| crystal | case | theory | remark | result |
|---|---|---|---|---|
| the seventh intermediate in the aqueous cleavage of the Si-N bond of Si(NH2)2F-NHSiH3 (a cluster model of silicon nitride) by NH2OH (by its O) | 3 further explicit waters, etchant at 1 mol/L, associative path; at this point: adduct | ωB97M-V/SMD//B3LYP-D4 | - | Wiberg bond index of the Si–N bond to the leaving group 0.39; IAO charge on the central Si atom 1.79 e; intrinsic atomic orbital (IAO) charge of the departing nitrogen -0.92 e |
| interstitial O in amorphous In-Ga oxide (In:Ga = 2:1) | at a site where it rests at charge 0 as a peroxide ion, with O bonded to Ga at 1.98 Å, In at 2.30 Å, In at 2.32 Å, and O bonded to Ga at 2.13 Å, In at 2.13 Å | HSE | a learned potential made the glass; not checked against measurements, and a related check on crystals missed; a single hole may be bound too weakly; one site in one model | (−/0) level's depth below the conduction band minimum 0.39 eV; (2−/−) level's depth below the conduction band minimum 1.37 eV; (−/0) level relative to the valence band maximum 1.99 eV; (2−/−) level relative to the valence band maximum 1.01 eV |
| amorphous SiO2 | one H2O molecule, at one cell's lowest site, centred 2.82 Å from the nearest atom of the undisturbed glass, closest contact H to O 2.39 Å | r²SCAN on r²SCAN+rVV10 geometries | not checked against measurements; a learned potential made the glass | solution energy (relative to the free gas, negative if bound) -0.35 eV |
| decomposition of surface-bound CH3CHCH2 to surface-bound CH2CHCH2 and hydrogen adatom on Ru(0001) | - | RPBE//rev-vdW-DF2 | not checked against measurements | ΔrE for separately adsorbed species -0.10 eV |